AlBP<sub>2</sub> (P-4m2) by DFT-r2SCAN -> unit cell dimension a 3.487 angstrom, unit cell dimension c 5.210 angstrom, density 2.614 g/cc, average distance from each atom to its closest neighbor 2.120 angstrom, d<sub>min</sub>(B–first shell) 2.056 angstrom, maximum first-shell B–neighbour separation r<sub>max</sub> 2.056 angstrom
Ge<sub>2</sub>BiGaTe<sub>5</sub> (Cm) by DFT-HSE06 -> cell volume per atom 31.7 Å³ per atom
SnAuSb<sub>2</sub> (Cmmm) by DFT-PBEsol -> compression modulus 72 GPa
Sn2BiSbSe5 (R3m) by DFT-HSE06 (remark: doubtful: it includes the strain energy of another functional's geometry) -> formation enthalpy -0.32 eV atom⁻¹